First-principles data

With PBE0-D3(BJ), we obtain for the gas-phase reaction Sn(iPrCp)2 → Sn(iPrCp) + iPrCp a shortest Sn-C distance to the leaving ligand in the reactant of 2.568 Å, a longest Sn-C distance to the leaving ligand in the reactant of 2.844 Å, a total Wiberg-Mayer bond order to the leaving ligand of 0.97, a Bader charge on the leaving ligand in the reactant of -0.50 e and an electronic dissociation energy to unrelaxed fragments of 310 kJ/mol.